Computed values

compound & symmetry & case & method & remark & result \\
\hline
Co$_4$GeSi$_3$ & R3, #146 & - & GGA-PBE & - & volume per atom 11.3 A^3/atom \\
Ca$_2$AsCl & P3m1, #156 & - & GGA-PBEsol & - & low-frequency dielectric constant 9.9 \\
HfSiC2 & Cm & - & GGA-PBE & doubtful & electron effective mass m* 0.73 m₀ \\
GaTe & - & ultrathin sheet, +1.5% biaxial strain in its plane & GGA-PBE & - & average nearest-neighbor distance 2.600 Å; distance between the outermost atomic planes 4.971 Å; distance from tellurium to the closest atom in its first coordination shell 2.721 Å; longest Te–X distance (X = first-shell neighbor) 2.721 Å \\
MnPSe$_3$ & R-3, #148 & - & rev-vdW-DF2 & not the ground state & ΔH$_f$ -0.20 eV per atom \\
GeSi5C5Sn & P3m1 & +1% biaxial strain in the (0001) plane & GFN1-xTB (tight binding) & - & volume per atom 13.2 A^3/atom \\
LiCuSb & P63mc & - & PW91 & - & theoretical VBM–CBM gap 0.00 eV \\
In$_2$NAs & R3m, #160 & - & r2SCAN meta-GGA & doubtful & mean magnitude of the group velocity on the Fermi surface 3.629 10⁵ m/s \\
TiSi & Cmmm, #65 & +2% uniaxial strain along [100] & DFT-LDA & without LO-TO splitting & highest phonon wavenumber at q = 0 (without LO–TO splitting) 369 1/cm \\
Ti$_4$CN$_3$ & Pm-3m, #221 & - & GGA-PBE & - & ν$_H$ 0.199; longitudinal wave speed c$_L$ in a polycrystal 10.19 km/s; transverse sound velocity v$_t$ of the polycrystalline aggregate 6.241 km/s; Debye temperature from elastic wave velocities 961.1 K \\
HfV$_3$Nb$_2$N$_6$ & P3m1, #156 & - & GGA-PBE & - & N(E) within ~0.4 eV of E$_F$ 0.634 states/eV per atom \\
B$_5$P$_2$As$_2$Sb & Imm2, #44 & - & r2SCAN meta-GGA & - & electron effective mass m* 0.33 m₀ \\
TiMnSi$_2$ & P2$_1$, #4 & -0.5% uniaxial strain along [001] & GGA-PBEsol & - & longest Mn–X distance (X = first-shell neighbor) 2.261 Å; mean transverse strain ε$_{trans}$ 0.155 % \\
Sb$_2$SeTe$_2$ & R3m, #160 & +1% uniaxial strain along [11-20] & PET-OMat-S+D3(BJ) (machine-learned potential) & - & ΔE vs. the undeformed cell 0.384 meV/atom; tension-positive uniaxial stress 0.411 GPa \\
MnGa$_2$SnO$_6$ & P-6m2, #187 & - & PET-OMat-S (machine-learned potential) & - & volume per atom 12.0 A^3/atom \\
Ni$_2$Cu$_2$N & P4/mmm, #123 & - & r2SCAN meta-GGA & - & ΔH$_f$ 0.21 eV per atom \\
SnPtS2Se2 & - & sheet & DFT-LDA & - & IP 6.14 eV \\
TiV$_4$Mo & F-43m, #216 & +1.6% uniaxial strain along [001] & GGA-PBEsol & - & N(E) within ~0.2 eV of E$_F$ 1.339 states/eV per atom; ΔE vs. the undeformed cell 1.050 meV/atom; tension-positive uniaxial stress 1.827 GPa \\
YBiV$_2$O$_8$ & I-4m2, #119 & - & PBE+U & - & theoretical band gap on the k-point mesh, which may exceed the true gap (0 if below 0.1 eV) 2.96 eV \\
HgGaAlO$_4$ & R3m, #160 & +3% shear strain between [11-20] and [0001] & GGA-PBEsol & doubtful: the cells may differ in a second way, such as a distortion that only some of them made, so their differences needn't come from the stated change & orientationally averaged effective hole mass (harmonic average) 8.486 m₀; ΔE vs. the undeformed cell 0.116 meV/atom; stress in shear 0.762 GPa \\
Pt7Ge2Si2 & P3m1 & - & AM05 & doubtful: it includes the strain energy of another functional's geometry & ΔH$_f$ -0.44 eV per atom \\
FePt2Ni & Cmmm & -1% biaxial strain in the (001) plane & CHGNet 0.3.0 (machine-learned potential) & - & volume per atom 13.4 A^3/atom \\
Ba$_2$ZrTiO$_6$ & P4/mmm, #123 & -2% biaxial strain in the (110) plane & PET-OMat-S+D3(BJ) (machine-learned potential) & - & ΔE vs. the undeformed cell 12.03 meV/atom; average in-plane normal stress (+ tensile, − compressive) -7.176 GPa \\
HfZrTiN$_3$ & P3m1, #156 & - & rev-vdW-DF2 & - & N(E) within ~0.2 eV of E$_F$ 0.352 states/eV per atom \\
SnGeSSe & Pm, #6 & - & rev-vdW-DF2 & - & electron effective mass m* 0.33 m₀ \\
MgCu$_6$Zn & P4/mmm, #123 & +1.6% biaxial strain in the (110) plane & CHGNet 0.3.0 (machine-learned potential) & - & volume per atom 13.0 A^3/atom \\
D022 TiAl$_3$ & - & - & PET-OMat-S (machine-learned potential) & - & volume per atom 15.8 A^3/atom \\
Cd$_6$SSe$_2$Te$_3$ & C2, #5 & - & GGA-PBE & - & calculated density 6.568 g/cm³; average nearest-neighbor distance 2.748 Å; unit-cell parameter a 7.176 Å; b-axis length 12.91 Å; lattice parameter c 7.245 Å; angle β between the conventional lattice vectors a and c 110.0 ° \\
DyYN$_2$ & P4/mmm, #123 & - & MACE-MPA-0 (machine-learned potential) & - & G$_{Hill}$ 119.9 GPa; isotropic Young's modulus in the Voigt–Reuss–Hill (VRH) scheme 287.9 GPa; elastic stiffness c11 320.5 GPa; elastic stiffness c12 76.21 GPa; elastic stiffness c13 82.75 GPa; elastic stiffness c33 316.3 GPa \\
V$_2$FeAu & P4/mmm, #123 & - & GGA-PBE & doubtful: it includes the strain energy of another functional's geometry & ΔH$_f$ 0.07 eV per atom \\
ZrMo$_2$TiSi$_4$ & Pmm2, #25 & - & PET-OMAD-S (machine-learned potential) & - & lowest zone-centre optic mode frequency (negative when imaginary) 25.47 1/cm \\
w-BN & P6$_3$mc, #186 & +3% uniaxial strain along [0001] & non-SCC DFTB (tight binding) & - & ΔE vs. the undeformed cell 10.81 meV/atom; tension-positive uniaxial stress 16.91 GPa \\